Computed values

r²SCAN predicts that WRuN2 (space group P3m1) (remark: doubtful: it relaxed to a cell whose proportions differ from the given one's by over 8%) has a resistivity times mean free path, ρλ (in the basal plane) of 14.10 10⁻¹⁶ Ω m² and a resistivity times mean free path, ρλ (along c) of 28.91 10⁻¹⁶ Ω m².
r²SCAN predicts that Nb2N (space group R-3m) has a resistivity times mean free path, ρλ (in the basal plane) of 10.23 10⁻¹⁶ Ω m² and a resistivity times mean free path, ρλ (along c) of 7.389 10⁻¹⁶ Ω m².
GGA-PBEsol predicts that V2Zn2C (space group R-3m) has a resistivity times mean free path, ρλ (in the basal plane) of 14.54 10⁻¹⁶ Ω m², a resistivity times mean free path, ρλ (along c) of 16.48 10⁻¹⁶ Ω m², a Poisson's ratio (Hill average) of 0.331, a longitudinal speed of sound in a polycrystal of 5.576 km/s, a transverse speed of sound in a polycrystal of 2.802 km/s and an elastic Debye temperature of 406.8 K.
r²SCAN gives Ir (uniaxial strain ∥ [111]: -0.75%) a resistivity times mean free path, ρλ (in the basal plane) of 3.706 10⁻¹⁶ Ω m², a resistivity times mean free path, ρλ (along c) of 3.778 10⁻¹⁶ Ω m², an energy relative to the unstrained cell of 1.585 meV/atom and a uniaxial stress, positive in tension of -4.897 GPa.